DFT results

With PBE0-D3(BJ), we obtain for gaseous Zr(SiMe3)4 a Zr-Si bond distance, center to ligand of 2.749 Å, an intrinsic atomic orbital charge on the central Zr of 0.87 e and a q(Zr) of the central atom from Bader analysis of 1.53 e.